Computed values

1. Sr2HFBr2 in P-4m2, fixed Ba2HFBr2 cell: DFT-HSE06 me* 0.51 m_e
2. CaYAu2Sn2 in P-3m1: DFT-HSE06 density of states N(E) averaged over approximately EF ± 0.2 eV 0.396 states/eV per atom
3. FeCu12In3 in P4/mmm: DFT-r2SCAN density of states N(E) averaged over approximately EF ± 0.4 eV 0.395 states/eV per atom, spin polarization near EF -29.45 %, maximum site-projected spin moment 3.001 μB
4. B19 MoIr in Pmma: MS0 density of states N(E) averaged over approximately EF ± 0.2 eV 0.645 states/eV per atom, Fermi-surface average of vF 5.606 10⁵ m/s
5. ordered SnTe0.25S1.75 in P3m1, +3% (0001) biaxial strain: r2SCAN-L (remark: doubtful) direction-averaged hole mass mh (harmonic mean) 4.319 m_e
6. KCdInCl6 in P312, fixed RbCdInCl6 cell: DD-r2SCANH calculated Eg 6.97 eV
7. Sr2TeSe2 in I4/mmm: MACE-MPA-0 (machine-learned potential) volume per atom 31.4 Å³ per atom
8. ordered PbZr0.5Ti0.5O3 in Pmm2: DFT-PBEsol (remark: doubtful) direction-averaged hole mass mh (harmonic mean) 0.516 m_e
9. FrK2Hg3Sb2 in R-3m: PET-MAD-S 1.6 (machine-learned potential) enthalpy of formation -0.28 eV per atom
10. TaAgCu in P4/nmm, -0.5% uniaxial strain along [100]: optB88-vdW density of states N(E) averaged over approximately EF ± 0.2 eV 0.396 states/eV per atom, E_strained − E_unstrained 0.132 meV per atom, uniaxial stress σ (positive in tension) -0.881 GPa
11. WRuIr2O8 in Cmm2: DFT-r2SCAN distance from Ru to its farthest first-shell neighbor 2.032 Å
12. SrAu2Se2 in C2/c: DFT-r2SCAN direction-averaged hole mass mh (harmonic mean) 0.842 m_e
13. LuCr4C4 in I4/m: DFT-r2SCAN enthalpy of formation -0.16 eV per atom
14. YTi2Ge4 in Immm, fixed YSc2Ge4 cell: HISS+SOC calculated Eg 0.00 eV
15. InAl5As3Bi3 in P3m1, fixed InAl5As3Sb3 cell: DFT-r2SCAN mean nearest-neighbour distance 2.545 Å, avg. NN distance at the Bi site (4 neighbors) 2.660 Å
16. VMnIrRh in Pmmm: DFT (LDA) volume per atom 12.5 Å³ per atom
17. InGaNAs in Pmm2: DFT-HSE06 calculated Eg 0.00 eV
18. Fe2In in P-3m1, on the lattice of Fe2Al: PET-OMat-S (machine-learned potential) bulk modulus 309 GPa
19. FeCo4Ga3 in R-3m, -3% (0001) biaxial strain: DFT-r2SCAN density of states N(E) averaged over approximately EF ± 0.2 eV 0.405 states/eV per atom, spin polarization near EF 23.98 %, maximum site-projected spin moment 2.886 μB
20. ordered Hg0.25Zn0.75S in R3m: WC direction-averaged hole mass mh (harmonic mean) 0.358 m_e
21. Pt3CuAl4 in Pmmm: DFT-PBEsol enthalpy of formation -0.77 eV per atom
22. KBaGeO3F in P-6m2: vdW-DF (remark: doubtful) direction-averaged hole mass mh (harmonic mean) 1.726 m_e
23. Cs3NbO4 in Imm2: DFT-PBEsol enthalpy of formation -2.23 eV per atom
24. ordered Sc4.5In1.5N in P-3m1: DFT-r2SCAN unit cell dimension a 6.337 Å, lattice parameter c 7.779 Å, mass density 4.769 g/cm3, mean nearest-neighbour distance 2.412 Å
25. Pb2ZnSnS4 in Pmm2: DFT-PBEsol enthalpy of formation -0.46 eV per atom
26. ordered Sn1.5Si1.5N4 in Pm: PET-OMAD-S (machine-learned potential) enthalpy of formation -0.41 eV per atom
27. Hg2Zn2SeTe3 in P3m1: PET-OMat-S (machine-learned potential) bulk modulus 39 GPa
28. quaternary Heusler MnFeCoGa: MACE-MPA-0 (machine-learned potential) volume per atom 11.9 Å³ per atom
29. IrAl2 in Fm-3m, uniaxially strained by +2% along [111], zero transverse strain: DFT-r2SCAN density of states N(E) averaged over approximately EF ± 0.2 eV 0.404 states/eV per atom, Fermi-surface average of vF 8.819 10⁵ m/s, E_strained − E_unstrained 4.493 meV per atom, uniaxial stress σ (positive in tension) 4.274 GPa
30. La2OsRhSi4 in Amm2, -2% uniaxial strain parallel to [100]: PET-OMAD-S (machine-learned potential) E_strained − E_unstrained 3.349 meV per atom, uniaxial stress σ (positive in tension) -2.929 GPa
31. Cs2TiF2Cl4 in C2/m: HSEsol absorption edge at α = 10 μm⁻¹ 3.895 eV, reflectance R at λ = 589 nm 7.424 %, refractive index at a wavelength of 589 nm 1.749, extinction coefficient k at 589 nm 0.000, refractive index at a wavelength of 193 nm 1.869, extinction coefficient k at 193 nm 0.241
32. C7H3F2As in P21/m: HSE06+D3(BJ) calculated smallest direct gap 3.289 eV